{"compound": "Rh3Zn2Ge", "space_group": "P-3m1, trigonal", "method": "r2SCAN", "interband ε2 (0.5 eV)": 51, "interband ε2 (0.75 eV)": 20, "interband ε2 (1 eV)": 20, "interband ε2 (1.25 eV)": 20, "interband ε2 (1.5 eV)": 21, "interband ε2 (2 eV)": 18}
{"compound": "VMoNi6", "space_group": "Pmm2, orthorhombic", "method": "r2SCAN", "interband ε2 (0.5 eV)": 42, "interband ε2 (0.75 eV)": 41, "interband ε2 (1 eV)": 52, "interband ε2 (1.25 eV)": 49, "interband ε2 (1.5 eV)": 46, "interband ε2 (2 eV)": 48}
{"compound": "MgPtSn", "space_group": "Pnma, orthorhombic", "method": "r2SCAN", "interband ε2 (0.5 eV)": 63, "interband ε2 (0.75 eV)": 64, "interband ε2 (1 eV)": 36, "interband ε2 (1.25 eV)": 27, "interband ε2 (1.5 eV)": 22, "interband ε2 (2 eV)": 15}
{"compound": "SrSnAs", "space_group": "P4/nmm, tetragonal", "method": "r2SCAN+rVV10", "interband ε2 (3 eV)": 9.0, "interband ε2 (5 eV)": 9.1}
{"compound": "Ta3WB4", "space_group": "Pm, monoclinic", "method": "r2SCAN", "interband ε2 (0.5 eV)": 48, "interband ε2 (0.75 eV)": 41, "interband ε2 (1 eV)": 33, "interband ε2 (1.25 eV)": 29, "interband ε2 (1.5 eV)": 23, "interband ε2 (2 eV)": 19}
{"compound": "BaScB12", "space_group": "Fm-3m", "method": "r2SCAN", "interband ε2 (0.5 eV)": 6.1, "interband ε2 (0.75 eV)": 17, "interband ε2 (1 eV)": 3.5, "interband ε2 (1.25 eV)": 1.5, "interband ε2 (1.5 eV)": 1.6, "interband ε2 (2 eV)": 6.7}
{"compound": "YbCo2", "space_group": "Fd-3m, cubic", "method": "r2SCAN", "interband ε2 (3 eV)": 10, "interband ε2 (5 eV)": 6.3}
{"compound": "Y6BS5", "space_group": "C2/m, monoclinic", "method": "r2SCAN", "interband ε2 (0.5 eV)": 13, "interband ε2 (0.75 eV)": 7.6, "interband ε2 (1 eV)": 4.2, "interband ε2 (1.25 eV)": 2.7, "interband ε2 (1.5 eV)": 3.7, "interband ε2 (2 eV)": 5.2}
{"compound": "Y3PtGa3", "space_group": "C2/m, monoclinic", "method": "r2SCAN", "interband ε2 (3 eV)": 9.2, "interband ε2 (5 eV)": 9.0}
{"compound": "Ba2Pd4Sb3P", "space_group": "P-4m2", "method": "r2SCAN", "interband ε2 (0.5 eV)": 56, "interband ε2 (0.75 eV)": 37, "interband ε2 (1 eV)": 31, "interband ε2 (1.25 eV)": 20, "interband ε2 (1.5 eV)": 12, "interband ε2 (2 eV)": 7.3}
{"compound": "ScPuSe2", "space_group": "R-3m, rhombohedral", "method": "r2SCAN", "interband ε2 (3 eV)": 1.8, "interband ε2 (5 eV)": 8.0}
{"compound": "LaPt2Al4Si", "space_group": "P4/nmm, tetragonal", "method": "r2SCAN", "interband ε2 (0.5 eV)": 80, "interband ε2 (0.75 eV)": 43, "interband ε2 (1 eV)": 28, "interband ε2 (1.25 eV)": 19, "interband ε2 (1.5 eV)": 10, "interband ε2 (2 eV)": 11}